## the aqueous cleavage of the Hf-O bond of Hf(OH)3-OTi(OH)3 (a cluster model of doped or mixed HfO2) by F⁻, 3 further explicit waters, etchant at 1 mol/L, an alternative to the lowest path found, a path on which the metal first binds the new group
PBE0-D3(BJ)/SMD//B3LYP-D4 results
remark: this method missed its lab check; the metal has fewer neighbors than in many solids, so may react far more easily than its film; the metal may hold too few waters; ωB97M-V's barriers on metals are below measured ones; forms with a further bridge, which can be much lower, were left out
effective activation Gibbs energy at 25 °C (maximum rise above the lowest preceding minimum, reactants included): 59.5 kJ mol⁻¹

## acidic Ge–O hydrolysis (cluster: Ge(OH)<sub>3</sub>-OGeH<sub>3</sub>, model for: GeO<sub>2</sub>, etchant: aq. H<sub>3</sub>O⁺), explicit solvation by 3 further H2O, 1 mol dm⁻³ etchant, associative mechanism as an alternative to the lowest route found
PBE0-D3(BJ)/SMD//B3LYP-D4 results
remark: this method missed its lab check; probably too high, as the hydronium must stay beside the bond
effective activation Gibbs energy at 25 °C (maximum rise above the lowest preceding minimum, reactants included): 53.2 kJ mol⁻¹

## Ge-Cl cleavage by H2O(l) in Ge(OH)<sub>3</sub>-Cl, 3 additional explicit water molecules, pure water, associative mechanism
ωB97M-V/SMD//B3LYP-D4 results
remark: this method missed its lab check
effective activation Gibbs energy at 25 °C (maximum rise above the lowest preceding minimum, reactants included): 28.2 kJ mol⁻¹
base-10 logarithm of the per-bond Eyring rate (s⁻¹) in neat water at 25 °C: 7.9

## the aqueous cleavage of the Hf-O bond of Hf(OH)3-OAl(OH)2(H2O) (a cluster model of doped or mixed HfO2) by OH⁻, 3 further explicit waters, etchant at 1 mol/L, hydrolysis
LC-ωPBE-D3(BJ)/SMD//B3LYP-D4 results
remark: this method missed its lab check; the metal has fewer neighbors than in many solids, so may react far more easily than its film; the metal may hold too few waters; ωB97M-V's barriers on metals are below measured ones; forms with a further bridge, which can be much lower, were left out
effective activation Gibbs energy at 25 °C (maximum rise above the lowest preceding minimum, reactants included): 45.8 kJ mol⁻¹
log10 k (Eyring, per bond, k in s⁻¹, 25 °C, 1 M etchant): 4.8

## aqueous cleavage of the Si-H bond of SiH-H on an edge of a ten-atom cage cut from silicon and capped with H, as on a (100) face (a cluster model of silicon) by water, in neat water with 3 additional explicit waters, direct route without adduct formation
PBE0-D3(BJ)/SMD//B3LYP-D4 results
remark: this method missed its lab check
effective activation Gibbs energy at 25 °C (maximum rise above the lowest preceding minimum, reactants included): 119.8 kJ mol⁻¹
base-10 logarithm of the per-bond Eyring rate (s⁻¹) in neat water at 25 °C: -8.2

## acid hydrolysis of the Si–C bond in the low-k organosilicate cluster model SiF<sub>3</sub>-CH<sub>3</sub> by aqueous H<sub>3</sub>O⁺, no further explicit waters, etchant at 1 mol/L, direct path with no adduct
LC-ωPBE-D3(BJ)/SMD//B3LYP-D4 results
remark: this method missed its lab check; with so few waters the separated reactants lie too high, so the etchant seems too reactive
effective activation Gibbs energy at 25 °C (maximum rise above the lowest preceding minimum, reactants included): 187.5 kJ mol⁻¹
log10 k (Eyring, per bond, k in s⁻¹, 25 °C, 1 M etchant): -20.0

## hydrolytic cleavage of the silicon–carbon bond in Si(OH)<sub>3</sub>-CH(SiH<sub>3</sub>)<sub>2</sub> (a molecular model for SiC or SiCO) by H<sub>3</sub>O⁺ in aqueous acid, explicit solvation by 3 further H2O, 1 mol dm⁻³ etchant, direct mechanism involving no adduct, as an alternative to the lowest route found
LC-ωPBE-D3(BJ)/SMD//B3LYP-D4 results
remark: this method missed its lab check; probably too high, as the hydronium must stay beside the bond
effective activation Gibbs energy at 25 °C (maximum rise above the lowest preceding minimum, reactants included): 179.5 kJ mol⁻¹

## Si-O bond breaking (Zr silicate cluster: Si(OH)<sub>3</sub>-OZr(OH)<sub>3</sub>, attacking species: H2O, solvent: water), 3 additional explicit water molecules, pure water, associative mechanism
PBE0-D3(BJ)/SMD//B3LYP-D4 results
remark: this method missed its lab check; the metal has fewer neighbors than in many solids, so may react far more easily than its film; the metal may hold too few waters; forms with a further bridge, which can be much lower, were left out
effective activation Gibbs energy at 25 °C (maximum rise above the lowest preceding minimum, reactants included): 78.7 kJ mol⁻¹
base-10 logarithm of the per-bond Eyring rate (s⁻¹) in neat water at 25 °C: -1.0

## aqueous cleavage of the Al-F bond of [AlF(H2O)4-F]⁺ by F⁻, 3 additional explicit waters, etchant concentration 1 mol/L, via initial coordination of the entering group to the metal
DLPNO-CCSD(T)/CBS//B3LYP-D4 plus ωB97M-V/SMD solvation results
remark: this method missed its lab check; ωB97M-V's barriers on metals are below measured ones
effective activation Gibbs energy at 25 °C (maximum rise above the lowest preceding minimum, reactants included): 68.2 kJ mol⁻¹
log10 k (Eyring, per bond, k in s⁻¹, 25 °C, 1 M etchant): 0.8

## aqueous-phase Ge-H cleavage reaction between HF and the Ge(SiH<sub>3</sub>)<sub>2</sub>F-H cluster representing SiGe, 3 extra explicit H2O, [etchant] = 1 M, associative pathway
ωB97M-V/SMD//B3LYP-D4 results
remark: this method missed its lab check; ωB97M-V's barriers for Ge and SiGe are far above those from measured etch rates
effective activation Gibbs energy at 25 °C (maximum rise above the lowest preceding minimum, reactants included): 122.7 kJ mol⁻¹
log10 k (Eyring, per bond, k in s⁻¹, 25 °C, 1 M etchant): -8.7
log_10 of the second-order transition-state theory rate constant per bond in M⁻¹ s⁻¹ (25 °C, dilute limit): -8.7

## Si–O bond-breaking reaction of the NH<sub>2</sub>O⁻ anion with the silylated oxide or low-κ film model cluster Si(CH<sub>3</sub>)<sub>3</sub>-OSi(OH)<sub>3</sub> in water, 3 extra explicit H2O, [etchant] = 1 M, associative pathway
ωB97M-V/C-PCM//B3LYP-D4 results
remark: this method missed its lab check
effective activation Gibbs energy at 25 °C (maximum rise above the lowest preceding minimum, reactants included): 106.1 kJ mol⁻¹
log10 k (Eyring, per bond, k in s⁻¹, 25 °C, 1 M etchant): -5.8

## breaking of the Si-N bond by HF<sub>2</sub>⁻(aq) in SiN_x modeled as the cluster Si(NHSiH<sub>3</sub>)(NH<sub>2</sub>)<sub>2</sub>-NHSiH<sub>3</sub>, explicit solvation by 3 further H2O, 1 mol dm⁻³ etchant, associative mechanism as an alternative to the lowest route found
LC-ωPBE-D3(BJ)/SMD//B3LYP-D4 results
remark: this method missed its lab check; ωB97M-V's Si-N barriers are far below those from measured etch rates
effective activation Gibbs energy at 25 °C (maximum rise above the lowest preceding minimum, reactants included): 69.2 kJ mol⁻¹

## the aqueous cleavage of the Ge-Si bond of GeH(SiH3)(OH)-SiH3 (a cluster model of SiGe) by OH⁻, 3 further explicit waters, etchant at 1 mol/L, associative path
DLPNO-CCSD(T)/CBS//B3LYP-D4 plus ωB97M-V/SMD solvation results
remark: this method missed its lab check; ωB97M-V's barriers for Ge and SiGe are far above those from measured etch rates
effective activation Gibbs energy at 25 °C (maximum rise above the lowest preceding minimum, reactants included): 90.3 kJ mol⁻¹
log10 k (Eyring, per bond, k in s⁻¹, 25 °C, 1 M etchant): -3.0

## aqueous-phase reaction of HF with Si(SiH<sub>3</sub>)<sub>2</sub>F-SiH<sub>3</sub> (Si cluster model) that breaks the Si-Si bond, 3 extra explicit H2O, [etchant] = 1 M, associative pathway
DLPNO-CCSD(T)/CBS//B3LYP-D4 plus ωB97M-V/SMD solvation results
remark: this method missed its lab check; the vibrations don't confirm a saddle
effective activation Gibbs energy at 25 °C (maximum rise above the lowest preceding minimum, reactants included): 105.0 kJ mol⁻¹
log10 k (Eyring, per bond, k in s⁻¹, 25 °C, 1 M etchant): -5.6

## hydrolysis of the Si–O bond in the SiO<sub>2</sub> cluster model Si(OH)<sub>3</sub>-OSiH<sub>3</sub> by H2O in aqueous solution, extra explicit H2O: 2, medium: pure water, path: associative, not the lowest found
PBE0-D3(BJ)/SMD//B3LYP-D4 results
remark: this method missed its lab check
effective activation Gibbs energy at 25 °C (maximum rise above the lowest preceding minimum, reactants included): 91.3 kJ mol⁻¹

## the aqueous cleavage of the Zn-O bond of Zn(OH)(H2O)2-OIn(OH)2(H2O) (a cluster model of an oxide of In, Ga, Zn or Sn, such as IGZO or ITO) by acid hydrolysis with H3O⁺, 3 further explicit waters, etchant at 1 mol/L, hydrolysis
LC-ωPBE-D3(BJ)/SMD//B3LYP-D4 results
remark: this method missed its lab check; the metal has fewer neighbors than in many solids, so may react far more easily than its film; the metal may hold too few waters; ωB97M-V's barriers on metals are below measured ones; forms with a further bridge, which can be much lower, were left out
effective activation Gibbs energy at 25 °C (maximum rise above the lowest preceding minimum, reactants included): 29.6 kJ mol⁻¹
log10 k (Eyring, per bond, k in s⁻¹, 25 °C, 1 M etchant): 7.6

## hydrolytic cleavage of the silicon–carbon bond in Si(OH)<sub>3</sub>-CH(SiH<sub>3</sub>)<sub>2</sub> (a molecular model for SiC or SiCO) by liquid water, 3 additional explicit water molecules, pure water, associative mechanism
LC-ωPBE-D3(BJ)/SMD//B3LYP-D4 results
remark: this method missed its lab check
effective activation Gibbs energy at 25 °C (maximum rise above the lowest preceding minimum, reactants included): 161.8 kJ mol⁻¹
base-10 logarithm of the per-bond Eyring rate (s⁻¹) in neat water at 25 °C: -15.6

## aqueous Si-Sn oxidation by CH3CO3H (SiGeSn cluster model: Si(OH)<sub>3</sub>-SnH<sub>3</sub>), explicit solvation by 3 further H2O, 1 mol/L etchant, a pathway other than the lowest identified, oxidation proceeding in one step
ωB97M-V/SMD//B3LYP-D4 results
remark: this method missed its lab check
effective activation Gibbs energy at 25 °C (maximum rise above the lowest preceding minimum, reactants included): 95.7 kJ mol⁻¹

## the aqueous oxidation of the Si-H bond of Si-H at a corner of a ten-atom cage cut from silicon and capped with H, as on a (111) face (a cluster model of silicon) by H2O2, 3 further explicit waters, etchant at 1 mol/L, an alternative to the lowest path found, one-step oxidation
PBE0-D3(BJ)/SMD//B3LYP-D4 results
remark: this method missed its lab check
effective activation Gibbs energy at 25 °C (maximum rise above the lowest preceding minimum, reactants included): 133.7 kJ mol⁻¹

## OH⁻-mediated Hf–O bond scission in the HfO<sub>2</sub> model cluster Hf(OH)<sub>3</sub>-OHf(OH)<sub>3</sub> in water, no further explicit waters, etchant at 1 mol/L, hydrolysis
r²SCAN-D4/SMD//B3LYP-D4 results
remark: this method missed its lab check; the metal has fewer neighbors than in many solids, so may react far more easily than its film; the metal may hold too few waters; with so few waters the separated reactants lie too high, so the etchant seems too reactive; ωB97M-V's barriers on metals are below measured ones; forms with a further bridge, which can be much lower, were left out
effective activation Gibbs energy at 25 °C (maximum rise above the lowest preceding minimum, reactants included): 89.5 kJ mol⁻¹
log10 k (Eyring, per bond, k in s⁻¹, 25 °C, 1 M etchant): -2.9

## the aqueous cleavage of the Si-N bond of Si(NH2)2F-NHSiH3 (a cluster model of silicon nitride) by HF2⁻, 2 further explicit waters, etchant at 1 mol/L, a second alternative to the lowest path found, associative path
DLPNO-CCSD(T)/CBS//B3LYP-D4 plus ωB97M-V/SMD solvation results
remark: this method missed its lab check; ωB97M-V's Si-N barriers are far below those from measured etch rates
effective activation Gibbs energy at 25 °C (maximum rise above the lowest preceding minimum, reactants included): 72.5 kJ mol⁻¹

## Si–O bond-breaking reaction of the HF<sub>2</sub>⁻ anion with the silylated oxide or low-κ film model cluster SiF<sub>3</sub>-OSi(CH<sub>3</sub>)<sub>3</sub> in water, explicit solvation by 3 further H2O, 1 mol dm⁻³ etchant, associative mechanism as an alternative to the lowest route found
PBE0-D3(BJ)/SMD//B3LYP-D4 results
remark: this method missed its lab check; rough, as a constrained structure stands in for a saddle
effective activation Gibbs energy at 25 °C (maximum rise above the lowest preceding minimum, reactants included): 34.3 kJ mol⁻¹

## cleavage by aqueous H<sub>3</sub>PO<sub>4</sub> of the Si–O bond in the PSG cluster model Si(OH)<sub>3</sub>-OPO(OH)<sub>2</sub>, 3 extra explicit H2O, [etchant] = 1 M, associative pathway
ωB97M-V/C-PCM//B3LYP-D4 results
remark: this method missed its lab check
effective activation Gibbs energy at 25 °C (maximum rise above the lowest preceding minimum, reactants included): 19.8 kJ mol⁻¹
log10 k (Eyring, per bond, k in s⁻¹, 25 °C, 1 M etchant): 9.3

## the aqueous oxidation of the Ge-Si bond of Ge(GeH3)(SiH3)(OH)-SiH3 (a cluster model of SiGe) by H2O2, 3 further explicit waters, etchant at 1 mol/L, multistep oxidation
ωB97M-V/C-PCM//B3LYP-D4 results
remark: this method missed its lab check; ωB97M-V's barriers for Ge and SiGe are far above those from measured etch rates
effective activation Gibbs energy at 25 °C (maximum rise above the lowest preceding minimum, reactants included): 83.5 kJ mol⁻¹
log10 k (Eyring, per bond, k in s⁻¹, 25 °C, 1 M etchant): -1.8

## B(OH)<sub>2</sub>-OSi(OH)<sub>3</sub> + H<sub>3</sub>PO<sub>4</sub> reaction in water (B–O cleavage, borosilicate glass cluster model), explicit solvation by 3 further H2O, 1 mol dm⁻³ etchant, associative mechanism as an alternative to the lowest route found
LC-ωPBE-D3(BJ)/SMD//B3LYP-D4 results
remark: this method missed its lab check
effective activation Gibbs energy at 25 °C (maximum rise above the lowest preceding minimum, reactants included): 54.4 kJ mol⁻¹

## aqueous-phase H<sub>2</sub>O<sub>2</sub> oxidation of the Ge-H bond in Ge(OH)<sub>3</sub>-H, explicit solvation by 3 extra H2O, etchant conc. 1 M, nonconcerted oxidation, alternate mechanism to the lowest found
LC-ωPBE-D3(BJ)/SMD//B3LYP-D4 results
remark: this method missed its lab check; ωB97M-V's barriers for Ge and SiGe are far above those from measured etch rates
effective activation Gibbs energy at 25 °C (maximum rise above the lowest preceding minimum, reactants included): 166.2 kJ mol⁻¹

## aqueous Si(NH<sub>2</sub>)<sub>3</sub>-NHSi(CH<sub>3</sub>)<sub>3</sub> + HF reaction (Si–N cleavage, SiCN cluster model), 3 extra explicit H2O, [etchant] = 1 M, associative pathway
r²SCAN-D4/SMD//B3LYP-D4 results
remark: this method missed its lab check; probably overstates the barrier, as another protonated group would leave first; ωB97M-V's Si-N barriers are far below those from measured etch rates
effective activation Gibbs energy at 25 °C (maximum rise above the lowest preceding minimum, reactants included): 43.9 kJ mol⁻¹
log10 k (Eyring, per bond, k in s⁻¹, 25 °C, 1 M etchant): 5.1

## aqueous cleavage of the Si-Si bond of Si(AsH2)(SiH3)(OH)-SiH3 (a cluster model of silicon with arsenic) by HF2⁻, 3 extra explicit H2O, [etchant] = 1 M, associative pathway
ωB97M-V/C-PCM//B3LYP-D4 results
remark: this method missed its lab check
effective activation Gibbs energy at 25 °C (maximum rise above the lowest preceding minimum, reactants included): 71.5 kJ mol⁻¹
log10 k (Eyring, per bond, k in s⁻¹, 25 °C, 1 M etchant): 0.3

## silicon–chlorine bond cleavage in SiCl(OH)<sub>2</sub>-Cl by HF under aqueous conditions, explicit solvation by 3 further H2O, 1 mol dm⁻³ etchant, direct mechanism involving no adduct, as an alternative to the lowest route found
ωB97M-V/SMD//B3LYP-D4 results
remark: this method missed its lab check
effective activation Gibbs energy at 25 °C (maximum rise above the lowest preceding minimum, reactants included): 50.3 kJ mol⁻¹

## aqueous Si-O bond rupture in the Si(NHSiH<sub>3</sub>)<sub>2</sub>(OH)-OSiH<sub>3</sub> cluster model of Si oxynitride with F⁻ as the etching species, 3 extra explicit H2O, [etchant] = 1 M, associative pathway
ωB97M-V/C-PCM//B3LYP-D4 results
remark: this method missed its lab check
effective activation Gibbs energy at 25 °C (maximum rise above the lowest preceding minimum, reactants included): 63.2 kJ mol⁻¹
log10 k (Eyring, per bond, k in s⁻¹, 25 °C, 1 M etchant): 1.7

## hydrolytic scission of the Si–Si bond of the silicon model cluster Si(OH)<sub>3</sub>-SiH<sub>3</sub> in water with assistance from ethylenediamine (EDA), explicit solvation by 3 further H2O, 1 mol dm⁻³ etchant, associative mechanism as an alternative to the lowest route found
ωB97M-V/SMD//B3LYP-D4 results
remark: this method missed its lab check
effective activation Gibbs energy at 25 °C (maximum rise above the lowest preceding minimum, reactants included): 51.3 kJ mol⁻¹

## Ge–Si bond oxidation in GeH(SiH<sub>3</sub>)<sub>2</sub>-SiH<sub>3</sub> (SiGe cluster model) by aqueous H<sub>2</sub>O<sub>2</sub>, concerted oxidation with 3 additional explicit waters, etchant concentration 1 mol L⁻¹
ωB97M-V/SMD//B3LYP-D4 results
remark: this method missed its lab check; ωB97M-V's barriers for Ge and SiGe are far above those from measured etch rates
effective activation Gibbs energy at 25 °C (maximum rise above the lowest preceding minimum, reactants included): 129.8 kJ mol⁻¹
log10 k (Eyring, per bond, k in s⁻¹, 25 °C, 1 M etchant): -9.9
log_10 of the second-order transition-state theory rate constant per bond in M⁻¹ s⁻¹ (25 °C, dilute limit): -9.9